First-principles data

r2SCAN meta-GGA predicts that Fe on N's site in MoN (space group Pnma) has a Fe Bader charge of -0.45 e, a local magnetic moment on Fe of 0.6 μ_B, a relaxation volume ΔV_rel of 8.4 Å³, a shortest Fe-Mo interatomic distance of 2.23 Å and a shortest Fe-N interatomic distance of 2.88 Å. r2SCAN meta-GGA predicts that an iron atom occupying a tantalum lattice site in CTa2 (space group P-3m1) has a Fe Bader charge of 0.40 e, a local magnetic moment on Fe of 2.89 μ_B, a relaxation volume ΔV_rel of -3.8 Å³ and a shortest Fe-C interatomic distance of 2.16 Å. r2SCAN meta-GGA predicts that vacancy-assisted iron migration in RuSi (space group Pm-3m) (on Ru's site, paired with a vacancy of Ru) has a Bader atomic charge of iron in the transition-state configuration of -0.32 e, a Fe magnetic moment at the saddle point of 0.75 μ_B, a defect relaxation volume in the saddle-point configuration of -1.6 Å³, a nearest iron-silicon distance at the transition state of 2.40 Å and a nearest iron-ruthenium distance at the transition state of 2.82 Å.